amorphous InGaZnO4 generated with a cooling rate of 270 K/ps, In atom (bonded to 5 O; 3.66 Å from the defect) at an O vacancy (charge 0; the missing O was bonded to 1 In and 2 Ga; nearest metals Ga at 1.4 Å, Ga at 1.5 Å, In at 2.3 Å, In at 3.3 Å and In at 3.7 Å); r²SCAN (remark: not checked against measurements; a learned potential made the glass; includes a lasting rearrangement of the glass; with the core hole its sign may differ); initial-state chemical shift of the In 1s binding energy from its mean in the defect-free film: 0.92 eV; In 1s binding energy shift in the initial-state approximation, relative to the same atom without the defect: 0.30 eV
α-cristobalite SiO2(101) with 4.9 single silanols per nm², reaction O-Hf(NEt2)3* + O → O-Hf(NEt2)2(NEtCHMe)* + OH (hydrogen abstraction by a radical; following O-H* + Hf(NEt2)4 → O-Hf(NEt2)3* + HNEt2; the grafted Hf is bonded to one O and one OH of the surface), 1.63 nm² cell; ωB97M-V//r2SCAN+rVV10 (remark: not checked against measurements); reaction energy with both reactants and products at infinite separation: -0.52 eV